Calculated properties

When orthorhombic Be2Al3As3I4 (space group C222_1, #20) is calculated with HSE06+D3, the V/N is 26.0 Å³ per atom.

When GaSb grown at 700 °C (anion share 0.5) with Mg at a doping level of 10^18.95 cm⁻³ is calculated with VASP (PBEsol with hybrid band edges) (remark: in holes, at the solubility limit), the log₁₀(doping limit/cm⁻³) is 19.44.

When ZnTe grown at 1000 °C (anion share 0.45) with Li at a doping level of 10^15.87 cm⁻³ is calculated with VASP (PBEsol), the log10 of the free hole concentration p in cm⁻³ is 18.80, the E_A − E_V is 0.0447 eV and the μ − μ_sat is -1.39 eV.

We ran DFT (PBE) on tetragonal La2InGe2 (space group P4/mbm, #127) and found that its formation enthalpy is -0.77 eV atom⁻¹.

We ran our DFT code (r2SCAN) on ZnTe–CdTe mixed crystal with 10% CdTe and P impurities at a density of 10^17.75 cm⁻³ (growth conditions: 700 °C, anion share 0.2) (remark: an upper limit) and found that its log10 of the compensating charge concentration in cm⁻³ is 12.

We ran DFT (PBEsol) on ⅔ I + ⅓ F on Si(111) at −2% strain and found that its grafting energy is -0.647 eV per site.

We ran DFT (r2SCAN) on the (0001) face of rhombohedral KTh4As5 (space group R-3m, #166) (another termination) and found that its γ_surf is 0.75 J/m2.

We ran DFT (PBE) on the (310) face of tetragonal Rb4LiSiO4 (space group I-4, #82) and found that its work function φ is 1.53 eV.